Calculated properties

Formula & System & Theory & Result \\
\hline
gaseous RhH2(PH2)(CO)3 & - & ωB97X-D3(BJ) & permanent dipole moment 2.50 D \\
gaseous P(NH2)(NHtBu)2 & name: aminobis(tert-butylamino)phosphine & ωB97M-V without VV10//ωB97X-D3(BJ) & total dipole moment 0.85 D \\